With r2SCAN+rVV10, we obtain for the reaction TiBr4 → TiBr3* + Br* on bare TiN(100) (1.16 nm² cell) a Bader charge of the reacting N atom at the transition state of -1.89 e and a Bader charge of the reacting Br atom at the transition state of -0.68 e.

With transition-state theory on optB88-vdW//r2SCAN+rVV10, we obtain for RuO4 adsorbed on a full inhibitor layer of isopropanol (bound by iPrOH → C3H7O* + ½ H2; 3.4 per nm²), less one molecule per cell, on Cu (111), bare (1.48 nm² cell, gas at 10 Pa) (remark: not checked against measurements; the inhibitors move aside, over an unknown barrier; with estimated vibrations) a log10 of the equilibrium fractional coverage by the intact molecule, ignoring reactions (250 °C) of 0.0.

Calculations on the reaction [C12H28NSi]* + HfCl4 → Cl* + [C12H28NSi]HfCl3* at a full inhibitor layer of (dimethylamino)dimethyl(octyl)silane (bound by SiMe2(nOct)(NMe2) → SiC12H28N* + ½ H2; 1.9 per nm²) on Ru (0001), bare (1.57 nm² cell, gas at 10 Pa) with transition-state theory on optB88-vdW//r2SCAN+rVV10 (remark: not checked against measurements; an unconfirmed saddle; the product can fall back, so it assumes a further step that takes 1 s; with estimated vibrations) yield a log10 of the net rate per site in s⁻¹, ignoring competing reactions (150 °C) of -14.7, a log10 of the net rate per site in s⁻¹, ignoring competing reactions (250 °C) of -14.5 and a log10 of the net rate per site in s⁻¹, ignoring competing reactions (350 °C) of -14.4.

With r2SCAN+rVV10, we obtain for an inhibitor layer of (dimethylamino)dimethyl(3,3,3-trifluoropropyl)silane (bound by SiMe2(C2H4CF3)(NMe2) → SiC7H15NF3* + ½ H2) on bare Mo(110) (1.54 nm² cell, 0.7 molecules per nm²) a mean length of the C-Mo bonds to the surface of 2.39 Å, a mean length of the N-Mo bonds to the surface of 2.39 Å, a mean Bader charge of a molecule's largest adsorbed fragment of -0.69 e and a change in the cell's dipole moment from the uninhibited surface (positive if its positive end points outward) of 0.71 e Å.